Computed values

Formula; Symmetry; Functional; Formation energy from the elements [eV atom⁻¹]
Cd4ZnS5; I-4m2, #119; PET-OMat-S+D3(BJ) (machine-learned potential); -0.71